First-principles data

intermetallic LaMg4Sn2 (P42/mnm, #136) by DFT (r2SCAN) → occupation n_5p per Sn atom 4.0, tin 5p band centre (filled states only, Fermi level at zero) -2.61 eV
Ni2CoV2O8 (nickel cobalt vanadium oxide) (Cmce, #64) by r2SCAN+U → a-axis hole effective mass 2.5 mₑ, c-axis hole mass mh,c 2.6 mₑ
Ni6InSi (nickel indium silicide) (P4/mmm, #123) by DFT (r2SCAN) → plasma frequency 2.61 eV, root mean square (RMS) electron velocity on the Fermi surface 2.56 ×10⁵ m/s, λ × ρ0 21.5 ×10⁻¹⁶ Ω m², ħω_p,min 2.29 eV, maximum Drude plasma frequency 2.75 eV, ρλ product along the best axis 18.4 ×10⁻¹⁶ Ω m²
InF (indium monofluoride) (Aem2, #39) by r2SCAN+rVV10 → indium electric field gradient (Vzz) -11.6 ×10²¹ V/m², asymmetry parameter of the electric field gradient at In 0.31, modulus of the indium nuclear quadrupole coupling e²Qq/h 217 MHz, max. NQR freq. (In) 35.8 MHz, fluorine electric field gradient (Vzz) 3.19 ×10²¹ V/m², asymmetry parameter of the electric field gradient at F 0.08
C24H27NO6 (P1, #1) by r2SCAN+rVV10 → energy separation between the two highest valence bands 0.50 eV
MnBaP2O7 (P21/c, #14) by r2SCAN+U → effective mass of electrons at an angle of 5° to [10−1] 0.58 mₑ, mn* at 23° to the bc-plane normal 0.64 mₑ, electron effective mass along the b axis 0.67 mₑ
Na2S2O8 (sodium persulfate) (P-1, #2) by r2SCAN + spin-orbit coupling → r²SCAN energy gap with spin-orbit interaction 4.61 eV
intermetallic MnPdPt2 (I4/mmm, #139) by DFT (r2SCAN) → real part of the dielectric constant at a wavelength of 633 nm -8.9, imaginary permittivity ε″ at 633 nm 33